First-principles data

crystal; symmetry; system; theory; remark; density of states within about 0.4 eV of the Fermi level [states/eV per atom]
LaRhSn5; No. 123; Ga_Sn center (11-fold site), substituted fraction x = 1/20; DFT-r2SCAN; doubtful: the cells may differ in a second way, such as a distortion that only some of them made, so their differences needn't come from the stated change; 0.350